Sr2Rh3ZnSn4 in P-4m2 / r2SCAN / width of the hyperbolic region: 0.00 eV / average imaginary part of the interband relative permittivity (800–2500 nm): 32
Rh5AgIn4 in P4/mmm, No. 123 / r2SCAN / unscreened free-electron (Drude) plasma energy: 4.13 eV / minimum unscreened ħω_p over polarizations: 3.68 eV / lowest plasmon frequency: 12.00 eV / plasmonic figure of merit −ε′/ε″ at 633 nm: 0.13 / percentage of solar radiation absorbed by an opaque slab: 43 % / visible light transmittance of a 10 nm film: 28 %
LaPd3Ge2 in P63/mmc / r2SCAN / La 5d projected DOS at the Fermi level (states/eV per La atom): 0.63 / La 4f projected DOS at the Fermi level (states/eV per La atom): 0.075 / Pd 4d projected DOS at the Fermi level (states/eV per Pd atom): 0.26 / Ge 4s projected DOS at the Fermi level (states/eV per Ge atom): 0.040 / Ge 4p projected DOS at the Fermi level (states/eV per Ge atom): 0.40
Ti2MnIr2ZnAl2 in P-4m2, No. 115 / r2SCAN / electric field gradient (EFG) Vzz at aluminum nuclei: -0.86 ×10²¹ V/m² / asymmetry parameter η of the Al EFG tensor: 0.54 / magnitude of CQ(Al): 3.04 MHz / highest Al NQR frequency: 0.866 MHz